| formula | symmetry | theory | result |
|---|---|---|---|
| Cs₂Mg₃Te₄ | Ibam | r²SCAN+rVV10 | enthalpy of formation -1.23 eV per atom |
| Cu2S3 | Fdd2 | an optimally tuned hybrid with spin-orbit coupling | calculated band gap 1.70 eV |
| NaSc₃Se₄(011̄8) | R3̄m | r2SCAN | specific surface energy 0.43 J/m^2 |
| CaMgF₄ | P2₁/c | r2SCAN | magnetization M 0.00 Bohr magnetons per atom |